First-principles data

Compound; Symmetry; Functional; Remark; Result; measured
Sr-Cu-Ga compound SrCu2Ga; R-3m; anisotropic Eliashberg theory in PBEsol; -; Tc (aniso. Eliashberg) 0.4 K; -
InRbSi2S6; P3_2; HSE06 hybrid DFT; -; calculated Eg (direct) 3.98 eV; -
Zr-Re-Pb compound Zr6RePb2; P-62m; r2SCAN meta-GGA; -; volume 22.7 Å³/atom; -
dysprosium aluminum silicide DyAl2Si2; P-3m1; r2SCAN meta-GGA; 4f moments left out; net magnetic moment μ 0.00 μB per atom; -
lithium silver selenide Li3AgSe2; Ibam; HSE06 hybrid DFT; -; volume 19.8 Å³/atom; -
cubic Laves phase lanthanum dialuminide; -; DFT (PBEsol); -; E_form -0.50 eV atom⁻¹; formation enthalpy -36 kcal/mol (298 K)
Ga4SeS3; P3m1; r2SCAN+rVV10; -; E_form -0.74 eV atom⁻¹; -
lithium zinc titanium oxide Li2ZnTiO4; I-4; r2SCAN meta-GGA; without LO-TO splitting; highest Γ-point phonon frequency 739 cm-1; -
strontium tin sulfide Sr3SnS4; Cmc2_1; r2SCAN, averaged at 300 K; -; average hole effective mass 0.21 m0; -
Zr2PCl2; R-3m; DFT-LDA; -; "mass per unit volume 4.66 g/cm^3; density of states at the Fermi energy 0.26 per eV per atom"; -
ZnIn4Sb5; I-4; DFT (PBEsol); -; thermal pressure coefficient at 300 K (PBEsol) 0.76 MPa/K; -
potassium sodium fluoride K3Na2F5; I4/mmm; r2SCAN meta-GGA; -; "mass per unit volume 2.60 g/cm^3; energy relative to competing phases 71 meV per atom; cohesive energy (E_coh) 3.78 eV atom⁻¹"; -
magnesium germanium nitride; I-42d; r2SCAN+rVV10; -; "mass per unit volume 4.45 g/cm^3; energy relative to competing phases 26 meV per atom; cohesive energy (E_coh) 4.63 eV atom⁻¹"; MgGeN2 (Pna21): density 4.41 g/cm³ (X-ray density, X-ray powder diffraction)
scandium monohydride; F-43m; r2SCAN+rVV10; -; "mass per unit volume 2.88 g/cm^3; energy relative to competing phases 91 meV per atom; cohesive energy (E_coh) 3.77 eV atom⁻¹; density of states at the Fermi energy 0.48 per eV per atom"; -
BN9; R3; r2SCAN+D4; without LO-TO splitting; highest Γ-point phonon frequency 2255 cm-1; -
titanium molybdenum boride TiMo2B4; Immm; r2SCAN meta-GGA; -; E_form -0.75 eV atom⁻¹; -
Rh-Pb compound Rh3Pb7; Im-3m; a learned potential, quasi-harmonic to first order, on a structure that the potential relaxed and DFT didn't; -; thermal expansion coefficient along the c axis at 300 K from a machine-learned potential 14.9 ×10⁻⁶ K⁻¹; -
lanthanum palladium phosphide LaPdP; P6_3/mmc; PBEsol with the coupling to phonons; -; γ 1.62 mJ/(mol K²); -
scandium titanium boride ScTiB4; P6/mmm; DFT (PBEsol); -; "phonon-limited resistivity along the most conductive direction at 300 K 6.12 μΩ-cm; ratio of the largest to the smallest principal resistivity 1.22; phonon-limited electrical resistivity at 77 K from the Ziman formula 0.14 μΩ-cm; temperature coefficient of the phonon-limited resistivity at 300 K 0.56 % per K; Drude transport lifetime τtr at T = 300 K 26.6 fs; ħω_p (PBEsol) 5.31 eV"; -
Na4SbH; Cmc21; HSE06 hybrid DFT; -; calculated Eg (direct) 1.93 eV; -
Sr2ScNbO6; P21/c; r2SCAN meta-GGA; -; low-frequency dielectric constant 39.4; -
Bi3Li3Se2S4; C2/m; r2SCAN+rVV10; -; net magnetic moment μ 0.00 μB per atom; -
rubidium cadmium vanadium oxide RbCd3V3O11; P2_1/c; r2SCAN, averaged at 300 K; -; average hole effective mass 4.57 m0; -
lithium strontium bromide LiSrBr3; Cmcm; r2SCAN meta-GGA; -; ε_inf 3.37; -